DFT (PBEsol) gives TaRu (Cmmm) an electronic DOS in a window of about ±0.2 eV centered on the Fermi energy of 0.857 states/eV per atom and a mean carrier speed at the Fermi energy of 4.538 10⁵ m/s.

BEEF-vdW gives the Ta-Pt compound Ta₅Pt (Cmmm) an electronic DOS in a window of about ±0.2 eV centered on the Fermi energy of 0.801 states/eV per atom.

WC gives Mg₂Si (magnesium silicide) (P4/nmm) an electronic DOS in a window of about ±0.2 eV centered on the Fermi energy of 0.289 states/eV per atom.

r²SCAN+rVV10 predicts that the (010) surface of HfNb2TiO8 (Imm2) (10.1 Å film) has an electronic DOS in a window of about ±0.2 eV centered on the Fermi energy of 0.349 states/eV per atom.

DFT (r2SCAN) gives the (10-10) surface of Ca6Pd2Ge (P-62m) (13.4 Å film) an electronic DOS in a window of about ±0.2 eV centered on the Fermi energy of 0.733 states/eV per atom.

DFT (LDA) gives a 2D sheet of Ni2 S1 Se3 (C2/m) (1 monolayer) an electronic DOS in a window of about ±0.2 eV centered on the Fermi energy of 0.282 states/eV per atom.

vdW-DF3-opt1 gives SrPdNiGa5 (Imm2) an electronic DOS in a window of about ±0.2 eV centered on the Fermi energy of 0.304 states/eV per atom.

hybrid DFT (HSE06) gives La₃FeGa₃Ge₂ (lanthanum iron gallium germanide) (P6̄2m) an electronic DOS in a window of about ±0.2 eV centered on the Fermi energy of 0.280 states/eV per atom.

MVS gives B1 ZrN an electronic DOS in a window of about ±0.2 eV centered on the Fermi energy of 0.322 states/eV per atom and a mean carrier speed at the Fermi energy of 10.52 10⁵ m/s.

DFT (r2SCAN) predicts that the (110) facet of Fe-Co-Ni compound Fe₅CoNi₄ (P4/mmm) (d_slab = 3.5 Å) has an electronic DOS in a window of about ±0.2 eV centered on the Fermi energy of 0.871 states/eV per atom, a spin polarisation near the Fermi level of -72.69 % and a largest local spin magnetic moment μ_spin of 3.227 μB.

rVV10 predicts that Pt2Te (P63/mmc) has an electronic DOS in a window of about ±0.2 eV centered on the Fermi energy of 0.530 states/eV per atom.

hybrid DFT (HSE06) gives C1 Co1 Fe1 Ge2 La2 (Cm) an electronic DOS in a window of about ±0.2 eV centered on the Fermi energy of 0.358 states/eV per atom.

DFT (PBEsol) predicts that the Mg-Pd-Al compound MgPd₅Al₄ (P4/mmm) has an electronic DOS in a window of about ±0.2 eV centered on the Fermi energy of 0.354 states/eV per atom, an arithmetic mean of the Voigt and Reuss shear moduli of 48.81 GPa, a VRH Young's modulus of 131.8 GPa, an elastic modulus C11 of 176.9 GPa, an elastic modulus C12 of 135.7 GPa and an elastic modulus C13 of 130.8 GPa.

r²SCAN+SOC predicts that Sc₄Ru₃Si (scandium ruthenium silicide) (P4/mmm) has an electronic DOS in a window of about ±0.2 eV centered on the Fermi energy of 0.487 states/eV per atom.

DFT (PBEsol) predicts that a slab model of the (100) surface of Zr-Co-Pt compound ZrCoPt₂ (~8 Å thick ({110} of the parent tetragonal lattice), outermost Co replaced by Fe) has an electronic DOS in a window of about ±0.2 eV centered on the Fermi energy of 0.933 states/eV per atom, a spin polarisation near the Fermi level of -43.11 % and a largest local spin magnetic moment μ_spin of 3.153 μB.

HISS gives the (0001) facet of Ni₃Ge₂ (nickel germanide) (R3̄m) (d_slab = 12.2 Å) an electronic DOS in a window of about ±0.2 eV centered on the Fermi energy of 0.380 states/eV per atom.

DFT (PBEsol) predicts that the Zr-Rh-Ga compound ZrRhGa (P6̄2m) has an electronic DOS in a window of about ±0.2 eV centered on the Fermi energy of 0.602 states/eV per atom.

DFT (r2SCAN) predicts that the (110) facet of Cr-Fe-Al compound CrFe₂Al (P4/mmm) (d_slab = 7.8 Å) (remark: doubtful) has an electronic DOS in a window of about ±0.2 eV centered on the Fermi energy of 0.667 states/eV per atom, a spin polarisation near the Fermi level of -34.18 % and a largest local spin magnetic moment μ_spin of 3.396 μB.

DFT (PBEsol) gives the Zr-Ag compound ZrAg₅ (P4/mmm) an electronic DOS in a window of about ±0.2 eV centered on the Fermi energy of 0.458 states/eV per atom.

DFT (PBEsol) gives the (010) facet of Ti-Nb-Mo compound TiNb₂Mo₃ (Cmm2) (d_slab = 6.8 Å) an electronic DOS in a window of about ±0.2 eV centered on the Fermi energy of 1.302 states/eV per atom.

DFT (r2SCAN) gives the (100) facet of ZrTa₂C (zirconium tantalum carbide) (Cmmm) (d_slab = 7.2 Å) an electronic DOS in a window of about ±0.2 eV centered on the Fermi energy of 0.865 states/eV per atom.

optB88-vdW predicts that HfNb₂N (hafnium niobium nitride) (P4/nmm) has an electronic DOS in a window of about ±0.2 eV centered on the Fermi energy of 0.848 states/eV per atom.

DFT (PBEsol) gives a slab model of the (101̄0) surface of Sr-Mg-Ag-Ga compound SrMgAg₂Ga₂ (about 12 Å thick, with zinc in place of the outermost silver) (remark: doubtful) an electronic DOS in a window of about ±0.2 eV centered on the Fermi energy of 0.358 states/eV per atom.

HSE03 predicts that the Ga3 N1 P1 Sb1 (100) surface (Imm2) (d_slab = 3.7 Å) has an electronic DOS in a window of about ±0.2 eV centered on the Fermi energy of 0.168 states/eV per atom.